Calculated properties

hexagonal La2O3, nearest-neighbor Va_O–Va_O pair, charge +1, spin 1/2, on the O site with 6 La at a mean 2.73 Å and the O site with 4 La at a mean 2.39 Å, about Cs symmetry, nucleus: La with 6 O at 2.35 to 2.62 Å, 4.02 Å from the atom with the most spin by PBEsol on HSE06 geometries (remark: hardly checked against measurements for such a metal; the orbital term is left out, and may be large; the isotropic part lacks core polarization) → ¹³⁹La isotropic hyperfine coupling constant 152 MHz, anisotropic ¹³⁹La hyperfine coupling constant b (A∥ = a + 2b) 7.72 MHz